DFT results

| Crystal | Space group | System | Theory | Remark | Result |
|---|---|---|---|---|---|
| SiGe (F-43m) with 6.25% of the Ge atoms replaced by Ga (1.5×10²¹ cm⁻³) | - | ordered alloy, periodic array of neutral dopants, at the undoped r2SCAN lattice, no spin-orbit coupling | LAK on r²SCAN geometries | not checked against measurements | depth of the Fermi level below the VBM 0.416 eV; depth of EF below the CB edge 1.452 eV |
| anatase TiO2 supercell of 8 formula units with 1 Ti replaced by Be and 2 H added interstitially | - | lowest arrangement found, stress-free, space group P1, the ideal anatase cell's axes a ≤ b | r²SCAN+rVV10 | this method missed its lab check | soft-mode frequency along the a axis 240 cm⁻¹; soft-mode frequency along the b axis 231 cm⁻¹; wavenumber of the soft transverse optical phonon polarised along c 280 cm⁻¹; soft-mode share of the a-axis lattice permittivity 0.13; proportion of the ionic dielectric response along b arising from the soft phonon 0.24; relative weight of the soft mode in the phonon part of the permittivity (E ∥ c) 0.19 |
| gas-phase reaction cyclo[C(CH3)CH2CH2CH2CH2CH] → cyclo[C(CH3)CHCH2CH2CHCH] + H2 | - | - | ωB97M(2)//PBE0-D3(BJ) | the same calculation in ωB97M-V missed its lab check on main-group barriers | single-step activation enthalpy at 298 K 266.8 kJ mol⁻¹ |
| Ba-alloyed SrHfO3 perovskite with 6 Ba on the Sr sublattice per 8 formula units | - | one quasi-random cell, stress-free, space group Pmma, pseudocubic axes a ≤ b ≤ c | LDA | not checked against measurements; its symmetry isn't settled | a-axis length 4.093 Å; b 4.094 Å; c 4.130 Å; unit-cell volume per formula unit (V/Z) 69.20 Å^3; mean metal–anion–metal bridging angle between octahedra 168.7 deg |
| an isolated pair of neutral Si and Nb atoms | - | lowest electronic state found, relative to the separate atoms | scalar-relativistic MP2 | not checked against measurements | E_int at R = 1.2 Å 42.62 eV; E_int at R = 1.3 Å 26.42 eV; E_int at R = 1.4 Å 16.11 eV; E_int at R = 1.5 Å 9.492 eV; E_int at R = 1.6 Å 4.956 eV; E_int at R = 1.8 Å -0.140 eV |
| Ta_i in amorphous Ta4N5 | - | relaxed from the largest voids, mean over sites | r2SCAN | this method missed its lab check; a learned potential made the glass; the glass settled further at some sites; single hops understate the barrier to diffusion | lowest hopping barrier (single jump) 1.53 eV; solution energy at the saddle point of the lowest-barrier hop, relative to bulk Ta 1.70 eV |
| gaseous CF2=C=CF2 | - | name: tetrafluoroallene | binary-encounter-Bethe (BEB) theory on Hartree-Fock orbitals with an ωB97M-V threshold | not checked against measurements | total ionization cross section at an incident electron energy of 12 eV 0.188 Å²; total ionization cross section at an incident electron energy of 15 eV 0.719 Å²; total ionization cross section at an incident electron energy of 20 eV 1.51 Å²; total ionization cross section at an incident electron energy of 30 eV 3.75 Å²; total ionization cross section at an incident electron energy of 50 eV 6.53 Å²; total ionization cross section at an incident electron energy of 70 eV 7.71 Å² |
| Ta4N3 | I4/mmm | Ta-vacancy-assisted migration of Ta-site W, an ordered alloy | optB86b-vdW on r²SCAN geometries | the same calculation in r2SCAN missed its lab check; a lower path may be missing | activation energy of diffusion at a fixed vacancy concentration 3.85 eV |